## single gas-phase pair of neutral Sc and Xe atoms, lowest state found, referenced to the free atoms
scalar-relativistic ωB97M-V results
remark: not checked against measurements
interaction energy (2 Å apart): 6.380 eV
interaction energy (2.2 Å apart): 3.292 eV
interaction energy (2.4 Å apart): 1.743 eV
interaction energy (2.6 Å apart): 0.977 eV
interaction energy (2.8 Å apart): 0.587 eV
interaction energy (3 Å apart): 0.371 eV

## single gas-phase pair of neutral I and Hg atoms, lowest state found, referenced to the free atoms
scalar-relativistic MP2 results
remark: not checked against measurements
interaction energy (0.45 Å apart): 6327.6 eV
interaction energy (0.5 Å apart): 4597.6 eV
interaction energy (0.6 Å apart): 2591.6 eV
interaction energy (0.7 Å apart): 1507.7 eV
interaction energy (0.8 Å apart): 914.9 eV
interaction energy (0.9 Å apart): 577.3 eV

## single gas-phase pair of neutral Zr and Pd atoms, lowest state found, referenced to the free atoms
scalar-relativistic PBE0 results
remark: not checked against measurements
interaction energy (2.2 Å apart): -2.715 eV

## single gas-phase pair of neutral Y and Pb atoms, lowest state found, referenced to the free atoms
scalar-relativistic Hartree-Fock results
remark: not checked against measurements
interaction energy (0.8 Å apart): 738.7 eV
interaction energy (0.9 Å apart): 457.5 eV
interaction energy (1 Å apart): 292.4 eV

## single gas-phase pair of neutral B and Zn atoms, lowest state found, referenced to the free atoms
scalar-relativistic CCSD(T) results
remark: not checked against measurements
interaction energy (0.35 Å apart): 852.3 eV
interaction energy (0.4 Å apart): 616.8 eV
interaction energy (0.45 Å apart): 453.2 eV
interaction energy (0.5 Å apart): 333.5 eV
interaction energy (0.6 Å apart): 180.7 eV
interaction energy (0.7 Å apart): 102.9 eV

## an isolated pair of neutral He and Ne atoms, lowest electronic state found, relative to the separate atoms
scalar-relativistic Hartree-Fock results
remark: the same calculation in r2SCAN missed its lab check on noble gases' repulsion below 80 eV
interaction energy (0.05 Å apart): 4238.1 eV
interaction energy (0.07 Å apart): 2733.2 eV
interaction energy (0.1 Å apart): 1661.7 eV
interaction energy (0.125 Å apart): 1185.8 eV
interaction energy (0.15 Å apart): 880.3 eV
interaction energy (0.2 Å apart): 521.0 eV

## single gas-phase pair of neutral Mg and Zn atoms, lowest state found, referenced to the free atoms
scalar-relativistic LDA results
remark: not checked against measurements
interaction energy (1.1 Å apart): 37.44 eV
interaction energy (1.2 Å apart): 25.35 eV
interaction energy (1.3 Å apart): 17.78 eV
interaction energy (1.4 Å apart): 12.80 eV
interaction energy (1.5 Å apart): 9.384 eV
interaction energy (1.6 Å apart): 6.866 eV

## single gas-phase pair of neutral In and Ta atoms, lowest state found, referenced to the free atoms
scalar-relativistic PBE0 results
remark: not checked against measurements; lacks spin-orbit coupling, which matters here
interaction energy (1.1 Å apart): 172.7 eV
interaction energy (1.2 Å apart): 113.4 eV
interaction energy (1.3 Å apart): 75.09 eV
interaction energy (1.4 Å apart): 49.99 eV
interaction energy (1.5 Å apart): 33.43 eV
interaction energy (1.6 Å apart): 22.39 eV

## single gas-phase pair of neutral F and Cd atoms, lowest state found, referenced to the free atoms
scalar-relativistic MP2 results
remark: not checked against measurements
interaction energy (0.2 Å apart): 8076.3 eV
interaction energy (0.25 Å apart): 4978.4 eV
interaction energy (0.3 Å apart): 3253.6 eV
interaction energy (0.35 Å apart): 2246.1 eV
interaction energy (0.4 Å apart): 1616.6 eV
interaction energy (0.45 Å apart): 1182.0 eV

## single gas-phase pair of neutral Ni and Sn atoms, lowest state found, referenced to the free atoms
scalar-relativistic MP2 results
remark: not checked against measurements
interaction energy (1.4 Å apart): 21.61 eV

## single gas-phase pair of neutral Ne and Mg atoms, lowest state found, referenced to the free atoms
scalar-relativistic LDA results
remark: not checked against measurements
interaction energy (0.35 Å apart): 836.2 eV
interaction energy (0.4 Å apart): 590.3 eV
interaction energy (0.45 Å apart): 429.1 eV
interaction energy (0.5 Å apart): 321.5 eV
interaction energy (0.6 Å apart): 197.6 eV
interaction energy (0.7 Å apart): 135.9 eV

## single gas-phase pair of neutral Rb and Ru atoms, lowest state found, referenced to the free atoms
scalar-relativistic PBE0 results
remark: not checked against measurements
interaction energy (1.3 Å apart): 48.63 eV
interaction energy (1.4 Å apart): 31.24 eV
interaction energy (1.5 Å apart): 19.60 eV
interaction energy (1.6 Å apart): 12.03 eV
interaction energy (1.8 Å apart): 4.171 eV
interaction energy (2 Å apart): 1.317 eV

## single gas-phase pair of neutral In and Pb atoms, lowest state found, referenced to the free atoms
scalar-relativistic ωB97M-V results
remark: not checked against measurements
interaction energy (0.4 Å apart): 8750.2 eV
interaction energy (0.45 Å apart): 6131.9 eV
interaction energy (0.5 Å apart): 4450.6 eV
interaction energy (0.6 Å apart): 2512.2 eV
interaction energy (0.7 Å apart): 1460.4 eV
interaction energy (0.8 Å apart): 875.2 eV

## single gas-phase pair of neutral N and Sb atoms, lowest state found, referenced to the free atoms
scalar-relativistic ωB97M-V results
remark: not checked against measurements
interaction energy (1.6 Å apart): -2.014 eV
interaction energy (1.8 Å apart): -3.212 eV

## single gas-phase pair of neutral H and Zr atoms, lowest state found, referenced to the free atoms
scalar-relativistic ωB97M-V results
remark: not checked against measurements
interaction energy (0.05 Å apart): 7663.7 eV
interaction energy (0.07 Å apart): 4800.5 eV
interaction energy (0.1 Å apart): 2816.1 eV
interaction energy (0.125 Å apart): 1958.9 eV
interaction energy (0.15 Å apart): 1423.2 eV
interaction energy (0.2 Å apart): 825.4 eV

## an isolated pair of neutral Be and Ti atoms, lowest electronic state found, relative to the separate atoms
scalar-relativistic LDA results
remark: not checked against measurements
interaction energy (0.07 Å apart): 11164.1 eV
interaction energy (0.1 Å apart): 6598.2 eV
interaction energy (0.125 Å apart): 4646.6 eV
interaction energy (0.15 Å apart): 3443.6 eV
interaction energy (0.2 Å apart): 2065.4 eV
interaction energy (0.25 Å apart): 1316.0 eV